Formula & Symmetry & Theory & Result \\
\hline
PbZnTe$_{2}$ & I$\bar{4}$2d, no. 122 & PET-OMAD-S (machine-learned potential) & lowest optical phonon frequency at Γ (imaginary shown as negative) 30.22 1/cm \\
V$_{2}$Te & C2/m, no. 12 & PBEsol & cell volume per atom 17 Å3/atom \\